Calculated properties

When Ba2ZnN2 (I4/mmm) is calculated with r²SCAN, the electron effective mass is 0.77 m_e. When cubic perovskite BaZrO₃ is calculated with LDA, the electron effective mass is 0.47 m_e. We ran SCAN on monoclinic LaYLu₂O₆ (Pm) and found that its electron effective mass is 0.57 m_e. We ran PBE+D3(BJ) on Zn4Te3S (P-43m) and found that its electron effective mass is 0.10 m_e. When rhombohedral BaTiO₃ (R3m) is calculated with PBEsol (remark: doubtful), the electron effective mass is 0.92 m_e. In experiments on BaTiO3 (P4mm), the electron mass is 6.5 m_e. When a sheet of PbO is calculated with GLLB-SC, the electron effective mass is 0.44 m_e. When GaY2N3 (P3m1) is calculated with PBE, the electron effective mass is 0.20 m_e. We ran r²SCAN on ilmenite-type MnGeO₃ and found that its electron effective mass is 0.33 m_e. We ran r²SCAN on monoclinic Ag₂PbO₂ (C2/c) (biaxial ε∥ = -3%, (001) plane) and found that its electron effective mass is 0.48 m_e. We ran revPBE on rhombohedral LaSb₅O₁₂ (R3̄m) (biaxial ε∥ = +1.2%, (0001) plane) and found that its electron effective mass is 1.17 m_e. We ran PBEsol on monoclinic ordered Sn₀.₅Si₀.₅O₂ (P2₁) (using the GeSiO₄ cell parameters) and found that its electron effective mass is 0.50 m_e. When monoclinic K₅SnAs₃ (P2₁/c) (biaxial ε∥ = +1%, (001) plane) is calculated with mBJ, the electron effective mass is 0.39 m_e.